Calculated properties

Crystal & Symmetry & System & Functional & Remark & Isotropic hyperfine constant a(²⁹Si) [MHz] & Silicon-29 dipolar hyperfine coupling constant (A∥ − A_iso)/2 [MHz] \\
\hline
diamond cubic Si & - & S–Pt complex (S_{Si}–Pt_{Si}), charge 0, spin 1, about C3v symmetry, nucleus: Si with 4 Si at 2.36 Å, 3.8 Å from the atom with the most spin, mean of 6 alike & PBEsol on HSE06 geometries & the ground state is unsure; a mean over unlike nuclei or directions; not a gapped ground state in this method; sensitive to the k-mesh; rough, as it's sensitive to the k-mesh; the isotropic part lacks core polarization & -10.3 & -0.91 \\
4H-SiC & P63mc & Si on C's site next to vanadium (V, which isn't a vacancy) on Si's site, 4H polytype, charge 0, spin 1/2, on the quasi-cubic site of C and the quasi-cubic site of Si, about C1 symmetry, nucleus: Si with 4 C at 1.86 to 1.94 Å, 2.67 Å from the atom with the most spin & PBEsol on HSE06 geometries & the isotropic part lacks core polarization & -25.1 & -0.72 \\